amorphous Y2Si2O7 with one added Cu atom, q = 0, cell-to-cell mean by PBEsol on r2SCAN geometries (remark: not checked against measurements; a learned potential made the glass; charge or spin leaves the guest in some cells; a saddle is unconfirmed) => migration energy barrier to a distance of 10 Å, referenced to the lowest site 1.28 eV
Ta (space group Im-3m), freestanding NW (wire axis ∥ [111], D = 0.49 nm), 3 atoms per unit cell by PBEsol on rescaled r2SCAN geometries (remark: this method missed its lab check on elements' work functions) => Φ 4.13 eV